Simulation summary

rhombohedral Ni2SnPbO6 (space group R3) by MACE-MPA-0 (machine-learned potential) => Debye temperature ΘD from the average sound velocity 457.7 K
orthorhombic MgHg2S3 (space group Immm) by PBEsol => Debye temperature ΘD from the average sound velocity 217.2 K
tetragonal Al5P3Sb2 (space group I-4m2) by PBEsol => Debye temperature ΘD from the average sound velocity 384.9 K
cubic CaMgAgEu (space group F-43m) by PBEsol (remark: not the ground state) => Debye temperature ΘD from the average sound velocity 192.2 K
K5AuO2Te (space group P4/mmm) by PBEsol => Debye temperature ΘD from the average sound velocity 198.7 K
trigonal Ba2SrAs2 (space group P-3m1) by N12 => Debye temperature ΘD from the average sound velocity 168.5 K
tetragonal Nb4Rh4Ga2BiSb (space group I-4) by PBEsol => Debye temperature ΘD from the average sound velocity 334.8 K
CdBi2Te2Se2 (space group C2) by PBEsol => Debye temperature ΘD from the average sound velocity 151.2 K
tetragonal HfZrZnIn (space group P4mm) by HSE03 => Debye temperature ΘD from the average sound velocity 255.0 K
orthorhombic MoGeSi (space group Cmmm) by HSE06 => Debye temperature ΘD from the average sound velocity 657.4 K
monoclinic SrPbTi2SnO8 (space group Cm) by PBEsol => Debye temperature ΘD from the average sound velocity 321.1 K
Li2TlGaSe4 (space group I-4) by PBEsol => Debye temperature ΘD from the average sound velocity 189.8 K
tetragonal YScCuAg (space group P4mm) by PBEsol => Debye temperature ΘD from the average sound velocity 298.6 K
monoclinic CsRbAl2S4 (space group C2) by PET-MAD-S 1.6 (machine-learned potential) => Debye temperature ΘD from the average sound velocity 193.3 K
tetragonal ScGe2NbO8 (space group I-4m2) by PBEsol => Debye temperature ΘD from the average sound velocity 608.4 K
trigonal Li6AsP (space group P-3m1), 2 + 2 superlattice by PBEsol => Debye temperature ΘD from the average sound velocity 537.4 K
rhombohedral LuRhH6 (space group R-3m) by PBEsol => Debye temperature ΘD from the average sound velocity 429.4 K
rhombohedral Sr2AsCl (space group R-3m) by AM05 => Debye temperature ΘD from the average sound velocity 238.9 K
ScNiGa (space group P63/mmc) by PBEsol => Debye temperature ΘD from the average sound velocity 402.7 K
orthorhombic MoB2 (space group Pmmn) by PBEsol => Debye temperature ΘD from the average sound velocity 877.1 K; vs experiment: MoB2 (phase not stated): Debye temperature = 534 K (calorimetric, low temperature, acoustic modes only convention, low-temperature heat capacity)
tetragonal CdInAlSe4 (space group I-4) by PBEsol => Debye temperature ΘD from the average sound velocity 201.0 K
trigonal PtAgCu (space group P3m1) by PBEsol => Debye temperature ΘD from the average sound velocity 295.1 K
rhombohedral NaLuTe2 (space group R-3m) by PBEsol => Debye temperature ΘD from the average sound velocity 192.9 K
monoclinic LuTaSe4 (space group C2/c) by PET-OMat-S (machine-learned potential) => Debye temperature ΘD from the average sound velocity 210.8 K
monoclinic Sr2LuAsO6 (space group C2/m) by PBEsol => Debye temperature ΘD from the average sound velocity 404.3 K
cubic Zr4CP3 (space group Pm-3m) by PET-OMAD-S (machine-learned potential) => Debye temperature ΘD from the average sound velocity 461.6 K
Li2Ba2SbBi (space group P-6m2) by SG4 => Debye temperature ΘD from the average sound velocity 218.2 K
rhombohedral BiGaO3 (space group R-3) by HSE06+D3(BJ) => Debye temperature ΘD from the average sound velocity 296.0 K
ZrAl2Ga (space group I4/mmm) by r2SCAN => Debye temperature ΘD from the average sound velocity 520.5 K
tetragonal Ag2GaBS4 (space group I-4) by LDA => Debye temperature ΘD from the average sound velocity 289.9 K
monoclinic GaB3Sb2As2 (space group Cm) by PET-OMAD-S (machine-learned potential) => Debye temperature ΘD from the average sound velocity 418.5 K
orthorhombic TiRh5 (space group Cmmm) by HSE06 => Debye temperature ΘD from the average sound velocity 499.7 K